Computed values

1. monoclinic zirconium(IV) oxide, lanthanum incorporated on the zirconium sublattice complexed with gallium incorporated on the zirconium sublattice, charge -1, spin 1/2, about C1 symmetry, nucleus: Zr with 7 O at 2.07 to 2.22 Å, 2.18 Å from the atom with the most spin: PBEsol on HSE06 geometries (remark: this charge is never the stable one) C<sub>Q</sub>(⁹¹Zr) -19.6 MHz, net spin within the atom's Voronoi cell -0.005 electrons
2. hafnium zirconate in Pc, rhodium incorporated on the hafnium sublattice, polar orthorhombic phase, Hf and Zr in alternate (001) planes, charge 0, spin 1/2, about C1 symmetry, nucleus: Zr with 7 O at 2.08 to 2.30 Å, 3.65 Å from the atom with the most spin: r2SCAN on HSE06 geometries (remark: not checked against measurements) C<sub>Q</sub>(⁹¹Zr) 26.0 MHz